HgZrTa$_2$O$_8$ [Cm, no. 8]; DFT (PBE); mean distance from the Hg site to its 7 nearest neighbours 2.528 Å